Calculated properties

formula	system	theory	remark	change in adsorption energy from the clean surface (positive if weaker) [eV]
MoF₅ on the (110) surface of molybdenum precovered with 10.7 hydrogen atoms per nm²	1.12 nm² surface supercell	optB88-vdW//rev-vdW-DF2	the same calculation in rev-vdW-DF2 missed its lab check on clean surfaces; an adsorbed state may be short-lived; it may split as it lands	0.85